gaseous Nb(OEt) (name: ethoxoniobium) was studied in ωB97M-V without VV10//ωB97X-D3(BJ), where its dipole moment equals 0.82 D. Within r2SCAN+rVV10, GaCl3 adsorbed on Si(100)-(2×1), with one Cl on each dimer atom (coverage 0.85 per nm², intact) is found to have a net Bader charge on the adsorbate of -0.03 e and a vacuum level shift on adsorption of 0.45 eV. Within PBEsol on r2SCAN geometries, Zn_Cu in CuAl2 (copper dialuminide) in I4/mcm (Δμ_i ≤ 0 and vacancy E_f ≥ 0 as the only bounds on the rich limits, no limits from other compounds) (remark: not checked against measurements) is found to have a solution energy (Cu-rich, Zn from bulk Zn) of 0.57 eV and a solution energy (Al-rich, Zn from bulk Zn) of 0.05 eV. Within ωB97M-V//ωB97X-D3(BJ), the gas-phase silylation WH2Cp2 + SiH4 → WH(SiH3)Cp2 + H2 is found to have a Eckart tunneling factor at the highest transition state (100 °C) of 2.3, a Eckart tunneling factor at the highest transition state (200 °C) of 1.6, a Eckart tunneling factor at the highest transition state (300 °C) of 1.4 and a Eckart tunneling factor at the highest transition state (400 °C) of 1.3. Within r2SCAN with HSE06 band edges, N_i in zinc-blende Ge0.5Si0.5 (remark: a lower state may be missing; such peaks were too low in GaN) is found to have an emission peak if radiative (hole capture at charge -1) of 0.44 eV. CH2NH_ads → CHNH_ads + H_ads on silicon-terminated TiSi2(111) with the C54 structure was studied in RPBE//rev-vdW-DF2, where its activation barrier from the adsorbed reactant equals 0.89 eV and its energy of the transition state relative to the gas-phase reactant equals -0.09 eV. The initial uptake of tricarbonyl(trimethylenemethane)ruthenium after the inhibitor (dimethylamino)trimethylsilane (100 Pa; a layer with a one-molecule gap in each cell wherever it stays) on bare Ru(0001) versus amorphous SiO2 with 4.1 OH per nm² (precursor at 10 Pa) was studied in transition-state theory on r2SCAN+rVV10 (no better than guessing on published processes) (remark: this method missed its lab check on sticking probabilities; first steps on ideal surfaces, not a film's selectivity; one patch of a glass that a learned potential made; the limits are for a further step that takes 1 s or no time; the reference surface relaxed to a lower form; the slab has a lower form; this approach missed its lab check on selectivity; uptake on Ru(0001) may be too high; uptake on SiO2 is rough), where its lower limit of log10 of the uptake rate on Ru(0001) over that on SiO2 (250 °C) equals 15.7 and its upper limit of log10 of the uptake rate on Ru(0001) over that on SiO2 (250 °C) equals 17.4. Within B2GP-PLYP-D3(BJ)//ωB97X-D3(BJ), the gas-phase ion-pair formation e⁻ + SnH2Et2 → SnH2Et⁻ + C2H5⁺ + e⁻ (remark: not checked against measurements) is found to have a thermochemical threshold energy at 0 K of 9.08 eV. Within r2SCAN+rVV10, originally adsorbate-free Ge(100) with buckled dimer rows in p(2×2) order, with 6.3 HF nm⁻² added by adsorption (surface area of 1.28 nm² per cell) (remark: a rebuilt layer, which a real surface needn't reach) is found to have a mean Bader charge (added H bonded to 1 Ge) of -0.27 e and a mean H-Ge bond length (added H bonded to 1 Ge) of 1.530 Å. decomposition of adsorbed RuO(C2H4)F3 to adsorbed RuOF3 and adsorbed C2H4 on the Ru(0001) surface was studied in r2SCAN+rVV10//rev-vdW-DF2 (remark: the same calculation in rev-vdW-DF2 missed its lab check; only an estimate, as no saddle converged; further bonds break past the saddle), where its activation barrier from the adsorbed reactant equals 0.33 eV. Within DFT-r2SCAN, wurtzite AlN with La on 8.33% of the cation sites ((0001) film at -1% biaxial strain, one quasi-random Al44La4N48 cell, single domain) (remark: the same calculation in r2SCAN+rVV10 missed its lab check) is found to have a piezoelectric constant d33,f of a clamped film (along its normal) of 3.58 pm/V. Within detailed balance with unit sticking on optB88-vdW//rev-vdW-DF2, adsorbed cyclo[CH(SiI3)CHCHCHCH] on the Si-terminated PtSi(011) surface (axes b < a < c) (remark: the same calculation in rev-vdW-DF2 missed its lab check on binding energies) is found to have a log10 of the desorption rate constant in s⁻¹ (200 °C) of -5.0, a log10 of the desorption rate constant in s⁻¹ (300 °C) of -0.7 and a log10 of the desorption rate constant in s⁻¹ (400 °C) of 2.3.